Calculated properties

Calculations on Ti on Si's site next to interstitial H in beta-Si3N4 (space group P63/m) (charge -1, atom: N with 2 Si at 1.65 to 1.69 Å and 1 Ti at 1.91 Å, 1.9 Å from the defect) with r2SCAN ΔSCF (remark: such values missed their lab check) yield a N 1s XPS chemical shift vs. the equivalent site in the defect-free crystal of -1.81 eV, a N 1s core-level shift with respect to the site-averaged pristine bulk value of -1.71 eV, an initial-state N 1s binding-energy shift with respect to the corresponding site in the pristine crystal of -1.46 eV and a final-state contribution to the N 1s core-level shift relative to the same site in the perfect crystal of -0.35 eV.

With PBEsol ΔSCF on r2SCAN+rVV10 geometries, we obtain for an N atom (in C4H12HfN2; bonded to 2 C and Hf, and to Hf of the surface) of the adsorbed product of the step O-H* + O-Hf(NMe2)3* → (O)2Hf(NMe2)2* + HNMe2 (earlier: Hf(NMe2)4 binds at O-H and loses NMe2 as HNMe2) on (-111)-oriented monoclinic HfO2 after surface hydroxylation (2.3 × 10¹⁴ terminal and 2.3 × 10¹⁴ bridging OH groups/cm²) (adsorbate coverage of 0.76 per nm²) (remark: not checked against measurements; the product may have lower forms) a N 1s ΔBE (ref.: N bound to 2 C and 1 Hf in gaseous Hf[N(CH3)2]4) of 0.09 eV.